Computed values

[DFT-r2SCAN] C_Si substitutional impurity at the NiSi2(111)∥Si(111) interface, type-B orientation, 1.95×10¹⁴ per cm² (remark: another sort of site lies lower; a lone dopant may differ; an idealized interface; this method failed its lab check): energy relative to the main interface site (in place of Si, in the interior of Si) = -0.02 eV, energy relative to the main interface site (in place of Si, in the sixth atomic layer of Si) = -0.01 eV, energy relative to the main interface site (in place of Si, in the third atomic layer of Si) = 0.02 eV, energy relative to the main interface site (in place of Si, in the second atomic layer of Si) = 0.01 eV, energy relative to the main interface site (in place of Si, in the first atomic layer of Si) = 0.00 eV, energy relative to the main interface site (as an interstitial, in the interior of NiSi2) = 1.69 eV
[r2SCAN+rVV10 with HSE06 band edges] YN (100) [Fm-3m] deposited on CdS (110) [F-43m]: valence offset (film less substrate) = 0.97 eV, conduction offset (film less substrate) = -0.08 eV
[r2SCAN with HSE06 band edges] crystalline Pt/a-HfO2 interface (remark: a learned potential made the glass; doubtful): hole barrier = 2.621 eV; vs experiment: Pt on HfO2: Schottky barrier for holes 2.8 eV (film, valence band top relative to Pt Fermi level, XPS)
[r2SCAN+rVV10] LaCd (100) [Pm-3m]/ZrO2 (001) [P42/nmc] interface: shortest distance across = 2.27 Å, interface dipole = -1.13 eV
[r2SCAN+rVV10] K-terminated KMgF3 (001)/Cr (110) interface: spacing = 2.76 Å
[DFT-HSE06] Ni-site La at the interface of NiSi0.5Ge0.5(10-1) with Si0.5Ge0.5(111), 1.88×10¹⁴ per cm² (remark: another sort of site lies lower; a lone dopant may differ; an idealized interface; the same calculation in r2SCAN failed its lab check): segregation energy (from the interior of NiSi0.5Ge0.5) = -3.41 eV, shift of the electron barrier (doped less clean) = 0.01 eV
[r2SCAN+rVV10] Li2O (111)/Zr (0001) interface: spacing = 2.73 Å
[r2SCAN+rVV10] LaAlO3 (01-12) [R-3c]/CaSb2O6 (10-12) [P-31m] interface: shortest distance across = 1.88 Å
[DFT-r2SCAN] Ag3Sb/BeTe (110) Schottky junction: interface energy = 0.64 J/m²
[DFT-r2SCAN] LaH2/c-BN (001) Schottky junction: interface energy = 2.75 J/m²
[r2SCAN+rVV10] corundum-structured Al2O3 (11−20)/Bi (0001) interface (remark: this method failed a lab check: a work of adhesion's change between two substrates): work of separation = 0.34 J/m², work of adhesion (at most twice the metal's surface energy) = 0.34 J/m², contact angle = 84 degrees
[r2SCAN+rVV10] Fe (100) [Im-3m]/Cu2CdGeTe4 (001) [I-42m] interface: shortest distance across = 2.41 Å, interface dipole = -0.44 eV